We ran r²SCAN on r²SCAN+rVV10 geometries on an isolated slab of 6 cation layers cleaved from bulk Fm-3m fluorite CeO2 parallel to (111) (1×2 cell, bare, 2 Y_Ce + 1 V_O per 102 Å² cell, dopants in the second cation layer) (remark: the same calculation in r2SCAN+rVV10 missed its lab check) and found that its segregation energy relative to the middle of the film (negative = favorable) is -0.107 eV per Y.